First-principles data

Task: estimate the r2SCAN+rVV10 result for a parallel bilayer of MoSi2N4 midway between AbBcBbA BcCaCcB and AbBcBbA CaAbAaC stacking (under a vertical pressure of 4 GPa, sites lettered from the bottom, anions in capitals) (remark: not checked against measurements).
Answer: energy (enthalpy) relative to AbBcBbA BcCaCcB stacking 25.76 meV per unit cell and distance from the top atomic plane of the lower layer to the bottom atomic plane of the upper layer 2.807 angstrom

Q: What does HSE06-D3(BJ) on r2SCAN+rVV10 geometries give for a parallel bilayer of WSi2N4 in AbBcBbA AbBcBbA stacking (compressive normal stress of 1 GPa across the layers, letters run bottom to top, capital letters denote anions) (remark: not checked against measurements; sensitive to the layer spacing, which this method didn't relax)?
A: The energy (enthalpy) relative to AbBcBbA BcCaCcB stacking is 112.06 meV per unit cell.